{"compound": "RhCl adsorbed on Rh(111) precovered with 6.0 N per nm²", "system": "1.01 nm² cell", "method": "rev-vdW-DF2", "remark": "the layer has a lower arrangement that the search missed", "minimum Rh-Rh bond length between adsorbate and surface [Å]": 2.52, "shortest Cl–Rh bond length between adsorbate and surface [Å]": 2.44, "internal Rh-Cl bond length of the adsorbate [Å]": 2.44}